{"compound": "BaSrRu2O6", "space_group": "Fm-3m", "method": "DFT (PBEsol)", "density of electronic states g(E) within roughly 0.2 eV on either side of the Fermi level [states/eV per atom]": 0.537, "spin polarization near the Fermi level [%]": 7.89, "largest atomic spin magnetic moment [Bohr magnetons]": 0.831}
{"compound": "hexagonal AlSn", "space_group": "P63/mmc, #194", "method": "WC", "density of electronic states g(E) within roughly 0.2 eV on either side of the Fermi level [states/eV per atom]": 0.451, "⟨vF⟩ [10⁵ m/s]": 10.70}